Au2K4SbAs in Amm2 / r2SCAN + SOC / spin-orbit-induced spin splitting in the valence band 0.00 meV / conduction band spin-splitting energy 6 meV / SOC-induced spin-splitting parameter α (conduction band) 0.38 eV Å
WO8P2 in Pnma / r2SCAN + SOC / spin-orbit-induced spin splitting in the valence band 0.00 meV / valence-band spin-splitting constant 0.00 eV Å / conduction band spin-splitting energy 0.00 meV / SOC-induced spin-splitting parameter α (conduction band) 0.00 eV Å
PtRb2As2 in Cmcm / r2SCAN + SOC / spin-orbit-induced spin splitting in the valence band 0.00 meV / valence-band spin-splitting constant 0.00 eV Å / conduction band spin-splitting energy 0.00 meV / SOC-induced spin-splitting parameter α (conduction band) 0.00 eV Å
Cs3B12H12At in R-3m / r2SCAN + SOC / spin-orbit-induced spin splitting in the valence band 0.00 meV / valence-band spin-splitting constant 0.00 eV Å / conduction band spin-splitting energy 0.00 meV / SOC-induced spin-splitting parameter α (conduction band) 0.00 eV Å
GaNaGe in P63/mmc / r2SCAN + SOC / spin-orbit-induced spin splitting in the valence band 0.00 meV / valence-band spin-splitting constant 0.00 eV Å / conduction band spin-splitting energy 0.00 meV / SOC-induced spin-splitting parameter α (conduction band) 0.00 eV Å
C12H15ClN4O3 in P-1 / r2SCAN + SOC / spin-orbit-induced spin splitting in the valence band 0.00 meV / valence-band spin-splitting constant 0.00 eV Å / conduction band spin-splitting energy 0.00 meV / SOC-induced spin-splitting parameter α (conduction band) 0.00 eV Å
C8H17N5O2 in P-1 / r2SCAN + SOC / spin-orbit-induced spin splitting in the valence band 0.00 meV / valence-band spin-splitting constant 0.00 eV Å / conduction band spin-splitting energy 0.00 meV / SOC-induced spin-splitting parameter α (conduction band) 0.00 eV Å
ZnCdCl4 in C2/m / r2SCAN + SOC / spin-orbit-induced spin splitting in the valence band 0.00 meV / valence-band spin-splitting constant 0.00 eV Å / conduction band spin-splitting energy 0.00 meV / SOC-induced spin-splitting parameter α (conduction band) 0.00 eV Å
C16H11N3 in P-1 / r2SCAN + SOC / spin-orbit-induced spin splitting in the valence band 0.00 meV / valence-band spin-splitting constant 0.00 eV Å / conduction band spin-splitting energy 0.00 meV / SOC-induced spin-splitting parameter α (conduction band) 0.00 eV Å
Zr6CI12 in R-3 / r2SCAN + SOC / spin-orbit-induced spin splitting in the valence band 0.00 meV / valence-band spin-splitting constant 0.00 eV Å / conduction band spin-splitting energy 0.00 meV / SOC-induced spin-splitting parameter α (conduction band) 0.00 eV Å
CdHgCl2 in R-3m / r2SCAN + SOC / spin-orbit-induced spin splitting in the valence band 0.00 meV / valence-band spin-splitting constant 0.00 eV Å / conduction band spin-splitting energy 0.00 meV / SOC-induced spin-splitting parameter α (conduction band) 0.00 eV Å
Sr2NbN3 in C2/c / r2SCAN + SOC / spin-orbit-induced spin splitting in the valence band 0.00 meV / valence-band spin-splitting constant 0.00 eV Å / conduction band spin-splitting energy 0.00 meV / SOC-induced spin-splitting parameter α (conduction band) 0.00 eV Å